Simulation summary

| crystal | symmetry | functional | result |
|---|---|---|---|
| Sr₂BiSbSe₅ | Cmc2₁ | r2SCAN+rVV10 | shortest Sb–Se bond length 2.69 Å; shortest Bi–Se bond length 2.85 Å; shortest Sr–Se bond length 3.09 Å |
| LiTlNd₂Mo₄O₁₆ | C2/c | DFT-r2SCAN | Bader partial charge averaged over Li sites 0.92 e; Bader partial charge averaged over Tl sites 0.89 e; Bader partial charge averaged over Nd sites 2.32 e; Bader partial charge averaged over Mo sites 2.75 e; Bader partial charge averaged over O sites -1.09 e |